Calculated properties

Zr(OtBu)4 adsorbed on hydroxylated α-Al2O3(0001), with 15.3 bridging OH per nm², molecular adsorption, coverage 0.73 nm⁻² by ωB97M-V//r2SCAN+rVV10 (remark: not checked against measurements) -> adsorption energy (negative if bound) -1.21 eV
MoCl5/a-SiO2 with 4.1 surface Si-CH3 groups per nm², molecular adsorption, coverage 0.69 nm⁻² by ωB97M-V//r2SCAN+rVV10 (remark: not checked against measurements; one small patch, and a learned potential made the glass) -> adsorption energy (negative if bound) -0.61 eV
SiH4 adsorbate on Si(111) with a complete Si–Cl termination layer, molecular adsorption, coverage 0.87 nm⁻² by CCSD(T)-corrected RPA+rSE//r2SCAN+rVV10 (remark: not checked against measurements) -> adsorption energy (negative if bound) -0.14 eV
Si2H6 adsorbed on hydroxylated monoclinic HfO2(-111), with 2.3 terminal OH, 2.3 bridging OH and 2.3 H2O per nm², molecular adsorption, coverage 0.76 nm⁻² by rev-vdW-DF2//r2SCAN+rVV10 (remark: not checked against measurements) -> adsorption energy (negative if bound) -0.42 eV